First-principles data

Crystal & Space group & Method & E_form [eV per atom] \\
\hline
Ga3AlN2As2 & Pm & r²SCAN & -0.42 \\
CrPt₂Zn & P4/mmm & r²SCAN & -0.52 \\